Calculated properties

Formula, Space group, Functional, D_calc [g/cm3], ΔE vs. competing phases [meV/atom]
CsYFe2O8, P-3m1, r2SCAN+U, 3.29, 297